{"compound": "GaSbTe3", "space_group": "R3m", "method": "r2SCAN", "density of states within about 0.2 eV of the Fermi level [states/eV per atom]": 0.266}
{"compound": "CsCl-type HgLa", "system": "(110) surface plane, 5.5 Å film", "method": "r2SCAN", "density of states within about 0.2 eV of the Fermi level [states/eV per atom]": 1.337}
{"compound": "Al2CoCu", "space_group": "Pmn2_1", "method": "PBEsol", "density of states within about 0.2 eV of the Fermi level [states/eV per atom]": 0.463}
{"compound": "MnP-type NiSi", "method": "PBEsol", "density of states within about 0.2 eV of the Fermi level [states/eV per atom]": 0.286}
{"compound": "La3Pb7", "space_group": "Cmmm", "system": "(100) surface plane, 4.8 Å film", "method": "PBE", "remark": "doubtful", "density of states within about 0.2 eV of the Fermi level [states/eV per atom]": 0.923}
{"compound": "Pt3Se4Te2", "space_group": "P3m1", "system": "sheet, 2 layers", "method": "PBE+D3(BJ)", "remark": "doubtful", "density of states within about 0.2 eV of the Fermi level [states/eV per atom]": 0.281}
{"compound": "Pb", "system": "thin film exposing the (0001) face, about 12 Å thick, with Cd for the outermost Pb", "method": "PBEsol+SOC", "density of states within about 0.2 eV of the Fermi level [states/eV per atom]": 0.424}
{"compound": "AuCu", "space_group": "Pmmn", "system": "(100) surface plane, 4.2 Å film", "method": "LDA", "density of states within about 0.2 eV of the Fermi level [states/eV per atom]": 0.343}
{"compound": "yuanjiangite (AuSn)", "system": "(10-10) surface plane, 11.3 Å film", "method": "PBEsol", "density of states within about 0.2 eV of the Fermi level [states/eV per atom]": 0.504}
{"compound": "Mo2Ta2W", "space_group": "Fmmm", "system": "(010) surface plane, 6.8 Å film", "method": "PBEsol", "density of states within about 0.2 eV of the Fermi level [states/eV per atom]": 0.989}
{"compound": "L10 TiGa", "space_group": "P4/mmm", "method": "PW91", "density of states within about 0.2 eV of the Fermi level [states/eV per atom]": 0.692, "mean Fermi velocity [10⁵ m/s]": 4.259}
{"compound": "AsBaPRh2", "space_group": "I4mm", "system": "(100) surface plane, 5.9 Å film", "method": "PBEsol", "density of states within about 0.2 eV of the Fermi level [states/eV per atom]": 0.686}